Simulation summary

At the HSE06 level, ZrW3O8 in P63mc shows a computed E_g (direct) of 2.06 eV and a computed electronic band gap E_g with SOC included of 1.99 eV.
According to r2SCAN+rVV10, Si4O5(PO4)2(010) surface in P1 has a surface formation energy of 0.50 J/m2.